Within r2SCAN, Au4Cu2Sr in I4/mmm, No. 139 is found to have a states at Fermi level with spin-orbit coupling of 0.39 per eV per atom.
Bi3La3Ca2 in P63/mcm, No. 193 was studied in r²SCAN+rVV10, where its states at Fermi level with spin-orbit coupling equals 0.39 per eV per atom.